Simulation summary

Q: What does transition-state theory on rev-vdW-DF2//r²SCAN+rVV10 give for tricarbonyl(trimethylenemethane)ruthenium adsorbed on a full inhibitor layer of phenylphosphonic acid (bound by PhPO3H2 → PC6H6O3* + ½ H2; 1.9 per nm²), less one molecule per cell, on bare Ru(0001) slab (10 Pa gas pressure, 1.57 nm² cell) (remark: not checked against measurements; with estimated vibrations)?
A: The base-10 logarithm of the equilibrium fractional coverage of the intact adsorbate at 250 °C, without reactions is 0.0.

Task: estimate the r²SCAN+rVV10 result for the reaction Ru(dmpd)* + H2 → RuH(dmpd)* + H* (with that H on an atom that held the fragment) on amorphous TiO2 with 4.1 OH per nm², carrying the product of O-H* + Ru(dmpd)2 → O-Ru(dmpd)* + Hdmpd (1.46 nm² cell) (remark: one patch of a glass that a learned potential made; the precursor's own reaction is doubtful).
Answer: H–O separation at the saddle point for the bond that forms 1.29 Å, Ru–H separation at the saddle point for the bond that forms 1.75 Å, H-H distance at the transition state, for a bond that the reaction breaks 1.04 Å, lower bound for the imaginary normal-mode frequency of the first-order saddle point 1179 1/cm and zero-point correction to the activation energy measured from the separated reactants 0.10 eV

Q: What does transition-state theory on optB88-vdW//r²SCAN+rVV10 give for the reaction C4H3S* + H2O → thiophene + OH* at a full inhibitor layer of thiophene (bound by thiophene → C4H3S* + ½ H2; 4.7 per nm²) on bare Cu(111) (1.48 nm² cell, gas at 10 Pa) (remark: r2SCAN+rVV10 missed its lab check on layers' densities and losses; a higher saddle may lie on the way; includes a rearrangement of the surface; other bonds change too; the loss may only thin the layer; the reference surface relaxed to a lower form; the surface rearranged as it relaxed)?
A: The log10 of the net rate per site in s⁻¹ at 150 °C, ignoring competing reactions is -6.6, the log10 of the net rate per site in s⁻¹ at 250 °C, ignoring competing reactions is -5.2, the log10 of the net rate per site in s⁻¹ at 350 °C, ignoring competing reactions is -4.2 and the log10 of the net rate per site in s⁻¹ at 450 °C, ignoring competing reactions is -3.5.

Task: estimate the rev-vdW-DF2//r²SCAN+rVV10 result for the reaction MoO2Cl2 → MoO2Cl* + Cl* at a full inhibitor layer of (dimethylamino)trimethylsilane (bound by SiMe3(NMe2) + F* → C2H6N* + SiC3H9F; 2.5 per nm²) on amorphous HfO2 with 6.7 F per nm² (1.19 nm² cell) (remark: not checked against measurements; from a constrained structure, not a true saddle; one patch of a glass that a learned potential made; the slab has a lower form).
Answer: ΔE‡ relative to the separated reactants -0.49 eV, activation energy Ea referenced to the adsorbed state 0.51 eV and shift of the transition-state energy by the inhibitor, inhibited less uninhibited surface, each at its best site 0.05 eV

Q: What does r²SCAN+rVV10 give for SiH2I2 adsorbed on a full inhibitor layer of (dimethylamino)trimethylsilane (bound by SiMe3(NMe2) + H* → SiC3H9* + C2H7N; 2.8 per nm²) on amorphous SiO2 surface with an OH density of 4.1 nm⁻² (surface cell area 1.45 nm²) (remark: not checked against measurements; one patch of a glass that a learned potential made; the slab has a lower form)?
A: The E_ads of the molecule (negative = bound) is -0.42 eV.

Task: estimate the transition-state theory on rev-vdW-DF2//r²SCAN+rVV10 result for the reaction RuH(chd)(CO)2* + H2 → RuH(chd)(CO)(H2)* + CO on Si(100)-(2×1), with one H on each dimer atom, carrying the product of Ru(chd)(CO)3 → Ru(chd)(CO)2* + CO (1.18 nm² cell, gas at 10 Pa) (remark: not checked against measurements; an unconfirmed saddle; other bonds change too; the saddle may be that of another motion; with estimated vibrations).
Answer: Arrhenius activation energy at 250 °C, relative to the adsorbed state 1.91 eV, log10 of the first-order rate constant for reaction of the adsorbed species, in s⁻¹, at 250 °C -8.6, log10 of the reverse rate constant in s⁻¹ at 250 °C 9.7 and log10 of the reaction probability at 250 °C -21.2

Task: estimate the transition-state theory on optB88-vdW//r²SCAN+rVV10 result for pentakis(dimethylamido)tantalum adsorbed on a full inhibitor layer of aniline (bound by aniline → C6H6N* + ½ H2; 3.9 per nm²) on bare cubic TaN(100), distorted (1.54 nm² cell) (remark: not checked against measurements; its electronic state is in doubt; the ideal slab's distortion is peculiar to this cell; with estimated vibrations).
Answer: log10 of the rate coefficient for molecular desorption in s⁻¹ at 150 °C 10.1 and log10 of the rate coefficient for molecular desorption in s⁻¹ at 250 °C 11.9

Q: What does r²SCAN+rVV10 give for bis(ethylbenzene)molybdenum adsorbed on bare Co(0001) slab (surface cell area 1.47 nm²) (remark: the adsorbed molecule has a nearly broken bond)?
A: The shortest Mo–Co distance between the molecule and the surface (Mo in the molecule, Co in the surface) is 2.52 Å, the shortest C–Co distance between the molecule and the surface (C in the molecule, Co in the surface) is 2.09 Å, the max. Δd/d0 of the molecule's Mo-C bonds on adsorption is 101 % and the total Bader charge of the adsorbed molecule is -0.07 e.

Q: What does transition-state theory on optB88-vdW//r²SCAN+rVV10 give for the reaction Mn(EtCp)2 → C14H17Mn* + H* (by C-H scission, on the surface's metal atoms; Mn(EtCp)2 = bis(ethylcyclopentadienyl)manganese) on clean TiN(100) surface (10 Pa gas pressure, 1.16 nm² cell) (remark: r2SCAN+rVV10 missed its lab check on sticking probabilities; crowded by its periodic images; the product is barely a minimum; with estimated vibrations)?
A: The log10 of the reverse rate constant in s⁻¹ at 250 °C is 12.9.

Q: What does transition-state theory on r²SCAN+rVV10 give for MoOCl4 adsorbed on a full inhibitor layer of butanethiol (bound by BuSH → C4H9S* + ½ H2; 6.1 per nm²) on bare W(110) (1.48 nm² cell) (remark: not checked against measurements; each molecule is taken to wait as the bound ion; the adsorbed precursor is ionized, so this holds only at about one per cell; with estimated vibrations)?
A: The kB T² d ln k_des/dT for molecular desorption at 400 °C is 1.70 eV, the log10 A (s⁻¹), molecular desorption, 400 °C is 16.6, the log10 of the rate coefficient for molecular desorption in s⁻¹ at 250 °C is 0.2, the log10 of the rate coefficient for molecular desorption in s⁻¹ at 400 °C is 3.9 and the log10 of the rate coefficient for molecular desorption in s⁻¹ at 550 °C is 6.2.

Task: estimate the transition-state theory on rev-vdW-DF2//r²SCAN+rVV10 result for the reaction Mo(MeCp)(CO)2(NO) → Mo(MeCp)(CO)(NO)* + CO (Mo(MeCp)(CO)2(NO) = dicarbonyl(methylcyclopentadienyl)(nitrosyl)molybdenum) on a-WO3 with 4.1 OH/nm² (W native oxide model) (10 Pa gas pressure, 1.46 nm² cell) (remark: this method missed its lab check on sticking probabilities; a lower path may exist; one patch of a glass that a learned potential made; with estimated vibrations).
Answer: log10 of the net rate per site in s⁻¹ at 150 °C, ignoring competing reactions -9.3, log10 of the net rate per site in s⁻¹ at 250 °C, ignoring competing reactions -7.8, log10 of the net rate per site in s⁻¹ at 350 °C, ignoring competing reactions -6.8 and log10 of the net rate per site in s⁻¹ at 450 °C, ignoring competing reactions -6.0

Q: What does transition-state theory on ωB97M-V//r²SCAN+rVV10 give for the reaction MoO2Br* + H2 → MoHO2* + HBr on AlN(0001) surface (3/4 ML NH2 + 1/4 ML NH3 atop Al) bearing N-MoO2Br* formed from N-H* and MoO2Br2 with release of HBr (10 Pa gas pressure, 1.00 nm² cell) (remark: not checked against measurements; an unconfirmed saddle; the adsorbed by-product has given its proton to another atom; the polar slab has an unscreened field; the precursor's own reaction is doubtful; with estimated vibrations)?
A: The log10 of the net rate per site in s⁻¹ at 150 °C, ignoring competing reactions is -15.8, the log10 of the net rate per site in s⁻¹ at 250 °C, ignoring competing reactions is -12.1, the log10 of the net rate per site in s⁻¹ at 350 °C, ignoring competing reactions is -9.5 and the log10 of the net rate per site in s⁻¹ at 450 °C, ignoring competing reactions is -7.6.

Q: What does transition-state theory on rev-vdW-DF2//r²SCAN+rVV10 (no better than guessing on published processes) give for the initial uptake of MoCl5 with no inhibitor on clean Mo(110) vs. GaN(0001) with 75% of the top-layer Ga atoms capped by OH and the other 25% by H2O (precursor pressure of 10 Pa) (remark: this method missed its lab check on sticking probabilities; first steps on ideal surfaces, not a film's selectivity; the slab has a lower form; this approach missed its lab check on selectivity; uptake on GaN is rough; uptake on Mo(110) may be too high)?
A: The log10 uptake rate on Mo(110) minus log10 uptake rate on GaN at 400 °C is 3.2 and the log10 uptake rate on Mo(110) minus log10 uptake rate on GaN at 550 °C is 3.9.

Q: What does transition-state theory on rev-vdW-DF2//r²SCAN+rVV10 (no better than guessing on published processes) give for the initial uptake of trihydrido(trimethylamine)aluminium with no inhibitor on clean ruthenium (0001) versus OH-terminated amorphous SiO2 (4.1 OH/nm²) (precursor pressure of 10 Pa) (remark: this method missed its lab check on sticking probabilities; first steps on ideal surfaces, not a film's selectivity; one patch of a glass that a learned potential made; the slab has a lower form; this approach missed its lab check on selectivity; uptake on Ru(0001) may be too high)?
A: The log10 uptake rate on Ru(0001) minus log10 uptake rate on SiO2 at 150 °C is 0.0, the log10 uptake rate on Ru(0001) minus log10 uptake rate on SiO2 at 250 °C is 0.0 and the log10 uptake rate on Ru(0001) minus log10 uptake rate on SiO2 at 350 °C is 0.2.

Task: estimate the optB88-vdW//r²SCAN+rVV10 result for methoxo(methyl)bis(methylcyclopentadienyl)hafnium adsorbed on clean NiAl(110) surface (surface cell area 0.92 nm²) (remark: not checked against measurements).
Answer: E_ads of the molecule (negative = bound) -1.28 eV

Task: estimate the transition-state theory on r²SCAN+rVV10 result for the reaction O-H* + HfCl4 → O-HfCl3* + HCl on Si0.5Ge0.5(100):OH,H with OH on Si and H on Ge in each dimer, alternating sides along the row (10 Pa gas pressure, 1.22 nm² cell) (remark: not checked against measurements; one random arrangement of the alloy).
Answer: Arrhenius activation energy of the gaseous product's desorption step, 250 °C 0.40 eV, log10 of the pre-exponential factor for product desorption in s⁻¹ at 250 °C 15.6 and base-10 logarithm of the product desorption rate constant in s⁻¹ at 250 °C 11.7

Task: estimate the r²SCAN+rVV10 result for MoO2Cl2 adsorbed on a full inhibitor layer of aniline (bound by aniline + OH* → C6H6N* + H2O; 3.3 per nm²) on hydroxylated hexagonal La2O3(0001) (10.0 OH/nm²) (surface cell area 1.20 nm²) (remark: the slab has a lower form; the surface has many forms, and lower ones may exist).
Answer: shortest O–H distance between the molecule and the surface (O in the molecule, H in the surface) 2.02 Å, precursor Mo height relative to the top of the undisturbed layer (highest heavy atom) -0.3 Å and total Bader charge of the adsorbed molecule -0.13 e

Q: What does r²SCAN+rVV10 give for the reaction [C4H9O3P]* + Ru(tmm)(CO)3 → [C4H9O3P]Ru(tmm)(CO)2* + CO (Ru(tmm)(CO)3 = tricarbonyl(trimethylenemethane)ruthenium) at a full inhibitor layer of butylphosphonic acid (bound by BuPO3H2 → PC4H10O3* + H*; 2.8 per nm²), less one molecule per cell, on native oxide of Co metal (wurtzite CoO(0001) model, 5.7 bridging OH groups per nm²) (surface cell area 1.40 nm²) (remark: an unconfirmed saddle)?
A: The Bader charge on the reacting O atom in the transition state is -1.53 e, the Bader charge on the reacting Ru atom in the transition state is 0.91 e and the Bader charge on the reacting C atom in the transition state is 1.13 e.

Task: estimate the transition-state theory on rev-vdW-DF2//r²SCAN+rVV10 result for the reaction O-[C3H9Si]* + WOCl4 → O-WOCl3* + [C3H9Si]Cl at a full inhibitor layer of (dimethylamino)trimethylsilane (bound by SiMe3(NMe2) + H* → SiC3H9* + C2H7N; 2.7 per nm²), less one molecule per cell, on amorphous Al2O3 with 7.2 OH per nm² (1.11 nm² cell, gas at 10 Pa) (remark: not checked against measurements; one patch of a glass that a learned potential made; the slab has a lower form; with estimated vibrations).
Answer: log10 of the first-order rate constant for reaction of the adsorbed species, in s⁻¹, at 400 °C 3.3

Task: estimate the r²SCAN+rVV10 result for WCl5 adsorbed on bare Mo(110) slab (surface cell area 1.12 nm²).
Answer: μ_cell(after adsorption) − μ_cell(before adsorption), positive for the positive end outward -0.46 e Å, adsorption-induced change in work function, ΔW 0.69 eV, ΔE_ZPE of adsorption 0.01 eV and entropy change upon adsorption within the harmonic approximation, T = 250 °C, p = 1 bar -194 J/(mol K)